DFT results

According to r²SCAN, an O atom (bonded to 3 In and 1 Ga; 2.37 Å from the defect) at an O vacancy (charge +2; the missing O was bonded to 2 In and 1 Ga; nearest metals In at 2.4 Å, Ga at 2.5 Å, In at 2.6 Å, Ga at 3.2 Å and In at 3.4 Å) in amorphous InGaZnO4 of low density (5.24 g/cm³) (remark: not checked against measurements; a learned potential made the glass; without the cell's charged background, about 0.2 eV higher per unit of positive charge; with the core hole its sign may differ) has an O 1s binding energy shift without final-state effects, relative to the O average in the defect-free film of 0.80 eV and an initial-state ΔBE(O 1s) vs. the same atom without the defect of 0.68 eV.
At the LDA on r²SCAN+rVV10 geometries level, an isolated slab with 5 metal-atom layers built from bulk P21/c ZrO2 in the (111) orientation (NH groups replacing surface oxygen one for one, 4 per 49 Å² on each face) (remark: not checked against measurements) shows an E_surf (mean of both faces, relative to the crystal and free NH3 and H2O at 0 K) of 2.87 J/m^2, a relative energy ΔE with the bulk m-phase (P21/c) and isolated NH3 and H2O at 0 K as reference states of 886.1 meV per cation and a reaction energy relative to the bare film per O replaced by NH, with NH3 consumed and H2O released (negative if favorable) of 1.044 eV.
At the ωB97M-V//ωB97X-D3(BJ) level, the gas-phase dissociation B(NMe3)⁺ → B⁺ + NMe3 (remark: not checked against measurements) shows a 0 K dissociation energy of 4.10 eV.
According to r²SCAN+rVV10, tetragonal (P4mm) BaTiO3(001) sandwiched between short-circuited Fe(001) electrodes (t_FE = 17 cation layers, TiO2-terminated, BCC Fe strained to the ferroelectric's lattice, sharp interfaces, single domain) (remark: not checked against measurements; carriers spilled into the film in r2SCAN+rVV10, so barriers and fields reflect a pinned band edge, not the interface) has an out-of-plane polarization ratio P_mid-film/P_bulk of 90 %.
At the r²SCAN+rVV10//rev-vdW-DF2 level, CF2C(O)O* → CFC(O)O* + F* on Cu(111) (remark: the same calculation in rev-vdW-DF2 missed its lab check) shows a forward activation barrier from the adsorbed reactant of 0.66 eV.
According to ωB97M-V//ωB97X-D3(BJ), the gas-phase ion-pair formation e⁻ + CCl2Br → CClBr⁺ + Cl⁻ + e⁻ (remark: not checked against measurements) has a 0 K thermochemical threshold energy of 8.30 eV.
At the r²SCAN level, an O atom (neighbours Ga at 1.83 Å (which has 4 O), Zn at 1.92 Å (4 O), Zn at 1.92 Å (4 O); 3.5 Å from the defect) at an O vacancy (charge 0; the missing O was bonded to 2 In and 1 Ga; nearest metals Ga at 1.6 Å, In at 1.7 Å, In at 2.2 Å, Zn at 2.7 Å and Ga at 2.7 Å) in amorphous InGaZnO_x (In/Ga/Zn molar ratio 1/3/2) (remark: such values missed their lab check; a learned potential made the glass) shows a C_Q (e²qQ/h) of ¹⁷O of 4.88 MHz and an electric field gradient asymmetry parameter of 0.78.
At the RPBE ΔSCF on r²SCAN+rVV10 geometries level, a surface Ta atom (bonded to 10 Ta, and to O and C of the adsorbate; level with the adsorbate-free surface's top heavy atom) beside reacted acetic acid (split into C2H3O (on Ta) and OH (on Ta)) on bare Ta(110) slab (at a coverage of 0.81/nm²) (remark: other products may be lower) shows a Ta 4f7/2 binding energy (referenced to the Fermi level, calibrated to one measured line) of 22.11 eV and a Ta 4f7/2 binding energy shift relative to the substrate peak of 0.54 eV.
At the r²SCAN+rVV10 level, AlCl3 adsorption on fluorinated rutile-phase GeO2(110) (5.6 F_t and 5.6 F_br per nm²) (intact molecule, surface coverage 0.93 nm^-2) (remark: the gap nearly closes, so it's sensitive to the cell and method; at best metastable, as a reacted form is lower in r2SCAN+rVV10) shows a net Bader charge of the adsorbate of 0.08 e and a vacuum energy level shift on adsorption of 1.07 eV.
According to HSE06 on r²SCAN geometries, a Zn atom (bonded to 4 O; 3.21 Å from the defect) at an O vacancy holding one H (charge +1; as H on metal; the missing O was bonded to 3 In and 1 Zn; nearest metals In at 1.9 Å, Zn at 2.0 Å, In at 2.5 Å, In at 3.1 Å and Zn at 3.5 Å) in amorphous InGaZnO_x (In/Ga/Zn molar ratio 4/2/3) (remark: such values missed their lab check; a learned potential made the glass) has a ⁶⁷Zn NMR quadrupolar coupling parameter C_Q of 14.8 MHz.
According to HSE06 (partly with r²SCAN force constants) + T-matrix and Boltzmann transport, a chromium dopant on a boron site (CrB) in zinc-blende boron phosphide [F-43m, no. 216] (charge state +1, 2 unpaired electrons, free-carrier scattering neglected, defect concentration 1 × 10²⁰ cm⁻³) (remark: the same calculation in r2SCAN missed its lab check on dopants that give free carriers; leaves out scattering by the defect's spin or reorientation; from a small supercell, whose images affect the defect strongly) has a κ_L at 200 K of 241 W m-1 K-1, a κ_L at 400 K of 122 W m-1 K-1 and a κ_L at 600 K of 89.3 W m-1 K-1.
At the transition-state theory on optB88-vdW//r²SCAN+rVV10 level, (cyclopentadienyl)tris(dimethylamido)hafnium adsorbed on a full inhibitor layer of 2,2,6,6-tetramethyl-3,5-heptanedione (enol) (bound by Hthd + OH* → C11H19O2* + H2O; 1.7 per nm²), less one molecule per cell, on amorphous HfO2 with 6.7×10¹⁴ OH/cm² (1.19 nm² surface unit cell) (remark: not checked against measurements; one patch of a glass that a learned potential made; with estimated vibrations) shows an Arrhenius activation energy of molecular desorption at 250 °C of 1.33 eV, a log10 of the molecular desorption rate constant in s⁻¹ at 150 °C of 3.2, a log10 of the molecular desorption rate constant in s⁻¹ at 250 °C of 6.3 and a log10 of the molecular desorption rate constant in s⁻¹ at 350 °C of 8.3.
According to RPBE-D3//r²SCAN+rVV10, 1,3-dimethylimidazol-2-ylidene adsorbed on Si(100)-(2×1), with one H on each dimer atom (intact molecule, surface coverage 0.85 nm^-2) (remark: not checked against measurements) has an adsorption energy, negative when adsorption is favourable of -0.35 eV.
According to PBEsol on HSE06 geometries, the model's 2 O atoms bonded to two In and one Al in the amorphous InGa3Zn2O8 in a stack of amorphous Al2O3 film on amorphous InGa3Zn2O8 (remark: atoms' shifts narrowly missed their lab check; one small model of the interface) has an avg. initial-state O 1s CLS vs. mean BE in the a-InGa3Zn2O8 interior of -0.79 eV, a minimum O 1s binding-energy shift in the initial-state approximation, referenced to the mean line inside the amorphous InGa3Zn2O8 layer of -0.91 eV and a highest initial-state contribution to the oxygen 1s binding-energy shift relative to the mean line inside the a-InGa3Zn2O8 of -0.67 eV.
At the rev-vdW-DF2 level, an ordered monolayer of the aminosilane C15H35NOSi (O-H* + R-SiMe2(NMe2) → O-SiMe2R* + HNMe2, R = 11-hydroxyundecyl) on α-quartz SiO2(0001) slab with a geminal hydroxyl coverage of 9.7 OH/nm² (2.44 molecules/nm², 2 per cell) (remark: this kind of calculation missed its lab check; such changes were mostly too negative) shows a work function shift ΔΦ on coating (vacuum-level step, excluding band bending) of -1.26 eV.
According to a mean-field microkinetic model on r²SCAN+rVV10//rev-vdW-DF2 (worse than guessing on published processes), Ru thermal ALD on Ru(0001) with RuO4 as the precursor and HCOOH as the co-reactant (doses: 10 Pa for 2 s then 100 Pa for 10 s, with 5 s purges) (remark: this model missed its lab check; near this end, may be a numerical spike) has a low-temperature edge of the ALD window for temperatures scanned from 50 to 400 °C of 300 °C and an upper edge of the ALD window within the scanned range of 50 to 400 °C of 300 °C.
According to PBEsol ΔSCF on r²SCAN+rVV10 geometries, a surface Rh atom (bonded to 9 Rh, and to C of the adsorbate; 0.1 Å above the adsorbate-free surface's top heavy atom; one of 3 alike) beside reacted Co(CO)3(NO) (split into C2CoNO3 (on Rh) and CO (on Rh)) on bare Rh(111) slab (at a coverage of 1.01/nm²) (remark: its lab check passed, but had no case like this; other products may be lower) has a Rh 3d5/2 binding energy (referenced to the Fermi level, calibrated to one measured line) of 306.90 eV and a Rh 3d5/2 binding energy shift relative to the substrate peak of -0.32 eV.
At the r²SCAN+rVV10 level, the reaction Ru(EtCp)2 → Ru(EtCp)* + EtCp* (Ru(EtCp)2 = bis(ethylcyclopentadienyl)ruthenium) on Co(0001) (clean surface) (0.84 nm² surface unit cell) (remark: this method missed its lab check on barriers; a higher saddle may lie on the way; crowded by its periodic images) shows a transition-state level, with the zero of energy at the separated reactants of -0.61 eV.
At the r²SCAN+rVV10 level, the reaction Si-F + H2 → Si-H + HF of one molecule with one Si-F bond in FSG dielectric (SiOF) with [F] = 7 at.% (Si36F8O68) (at one 1.59 Å bond picked for a low transition state, with the attacked Si bonded to F at 1.59, O at 1.60, O at 1.60 and O at 1.62 Å, and the leaving F to 1 Si, in the product) (remark: the glass is a bond-switching model) shows a distance of the molecule's attacking hydrogen atom from the attacked silicon atom of 1.47 Å.
At the DD-PBE0 level, a peroxide defect formed by hole self-trapping (charge state +2) in a-Ga2O3 (on atoms at most a few Å from an O site at the VB maximum, starting Ga–O bond distances 1.78/1.92/1.94 Å) (remark: a learned potential made the glass; not checked against measurements, and a related check on crystals missed; one site in one model) shows an E_CBM - E(2+/0) of 2.79 eV and an E(2+/0) - E_VBM of 2.09 eV.
According to r²SCAN, an O atom (bonded to 3 In and 1 Zn; 2.61 Å from the defect) at an O vacancy holding one H (charge +1; as H on metal; the missing O was bonded to 2 In and 2 Zn; nearest metals Zn at 2.0 Å, In at 2.3 Å, Zn at 2.4 Å, In at 2.5 Å and Zn at 2.9 Å) in amorphous In-Ga-Zn oxide (In:Ga:Zn = 5:1:6) (remark: not checked against measurements; a learned potential made the glass; without the cell's charged background, about 0.2 eV higher per unit of positive charge; with the core hole its sign may differ) has an O 1s binding energy shift without final-state effects, relative to the O average in the defect-free film of 0.13 eV and an initial-state ΔBE(O 1s) vs. the same atom without the defect of 0.12 eV.
At the HSE level, interstitial tantalum (Ta(i)) in beta-silicon nitride (remark: a lower state may be missing; this method missed its lab check on levels) shows a 300 K emission peak width (FWHM) for capture of a VBM hole by the +1 charge state of 0.57 eV.
At the rev-vdW-DF2 level, O_Si in δ-Ni2Si(100) (Ni termination, depth 3.1 Å) (O relaxes to an off-site position, axes chosen so that b < a < c) (remark: this method missed its lab check on pure metals) shows an energy change on moving the impurity to this site from an equivalent site 3.5 Å below the surface of -0.07 eV.
At the optB88-vdW//r²SCAN+rVV10 level, the reaction Ru(C6H6)(chd) → C12H13Ru* + H* (by C-H scission; Ru(C6H6)(chd) = (benzene)(1,3-cyclohexadiene)ruthenium) on Mo(110) (clean surface) (1.12 nm² surface unit cell) (remark: r2SCAN+rVV10 missed its lab check on barriers) shows a transition-state level, with the zero of energy at the separated reactants of -2.87 eV.
According to r²SCAN, w-GaN:Lu with Lu at 8.33% of cation sites ((0001) film, 0% biaxial strain, one Ga44Lu4N48 SQS) (remark: not checked against measurements) has a static dielectric tensor component ε_11 = ε_22 at constant strain (3 ∥ c) of 9.89 and a clamped static relative permittivity along the c axis of 11.20.
According to ωB97M-V//ωB97X-D3(BJ), the dissociation of CHF2CF2CHF2 into CHF2CF2CHF and F in the gas phase (parent molecule: 1,1,2,2,3,3-hexafluoropropane) (remark: not checked against measurements) has a ΔE_diss(0 K) of 5.01 eV.
At the rev-vdW-DF2 level, CH3CH adsorbate on PtSi(011) with Si termination, indexed with axes b < a < c (remark: this method missed its lab check) shows a formation energy referenced to gas-phase CH4 and H2 of 1.48 eV.
According to CCSD(T)//ωB97X-D3(BJ), the gas-phase ion-pair formation e⁻ + AlMe2(tBu) → AlMe2⁻ + tBu⁺ + e⁻ (remark: not checked against measurements) has a 0 K thermochemical threshold energy of 8.84 eV.
At the r²SCAN+rVV10 level, atomic N adsorbed on θ-TaN(0001), with a full layer of NH in the places of the next N (coverage 1.12 per nm²) (remark: an idealized termination; a bond of the surface opens) shows a net Bader charge of the adsorbate of -0.89 e, an adsorption-induced work function change of 0.27 eV and a modulus of the adsorbate's Hirshfeld-projected spin magnetic moment of 0.00 μ_B.
At the r²SCAN level, the (110) twin boundary in MnP-type NiSi with interstitial C (solute concentration at the boundary of 1 atom/0.68 nm²) (remark: not checked against measurements; the fracture surfaces are metastable) shows a solute-induced change in the work of separation per solute atom in the Rice-Wang model, solute staying where cleavage leaves it (negative = embrittling) of -0.30 eV, a change in work of separation per unit area (solute left in its as-cleaved position) of -0.07 J/m^2 and a ΔE_seg,FS of an interstitial solute from bulk NiSi, no solute repositioning after cleavage (negative if bound) of -1.04 eV.
At the ωB97X-D3(BJ) level, gaseous WHCl3⁺ (doublet, cation of: trichlorohydridotungsten) shows a zero-point energy of 0.306 eV, a min. harmonic vib. freq. of 65 cm^-1 and a highest vibrational frequency in the harmonic approximation of 2177 cm^-1.
At the RPBE ΔSCF on r²SCAN+rVV10 geometries level, a surface Ti atom (bonded to 5 N, and to F of the adsorbate; 0.1 Å above the adsorbate-free surface's top heavy atom) beside adsorbed atomic F on clean (100) surface of TiN (at a coverage of 0.86/nm²) (remark: its lab check passed, but had no case like this) shows a Ti 2p3/2 binding energy shift relative to the substrate peak of 0.79 eV.